## monoclinic zirconium(IV) oxide
DFT-r2SCAN results
minimum pair distance r_min around Zr sites: 2.054 Å

## F₃N₃Sc₄ in C2, No. 5
DFT-PBEsol results
V/N: 12.7 A^3/atom

## BiFe₂O₆Ti in R3, No. 146, under 3 GPa pressure
DFT-PBE results
lattice parameter a: 5.310 Å
c-axis lattice parameter: 14.19 Å
ρ: 6.677 g/cm³
mean distance to the closest neighbouring atom: 1.993 Å
shortest center-to-vertex distance in the Fe coordination polyhedron: 1.964 Å
largest Fe–ligand distance in the first coordination shell: 2.190 Å

## RuAl2 in I4/mmm, +2% uniaxial strain along [100], other dimensions held
DFT-PBE results
remark: without LO-TO splitting
highest-frequency Γ mode without LO–TO splitting: 432 cm⁻¹